Computed values

crystal, case, method, remark, Si IAO charge (ground state) [e]
SiO2 on the (0001) and (000-1) surfaces of 4H-SiC, Si atom (bonded to 4 C at 1.81 to 1.90 Å; bonded to the added C; 5.8 Å into the 4H-SiC from the interface at the Si face (0001) of 4H-SiC) at interstitial C (charge -2; 6.6 Å into the 4H-SiC from the interface at the Si face (0001) of 4H-SiC) in a stack, HSE, one small model of the interface, 1.13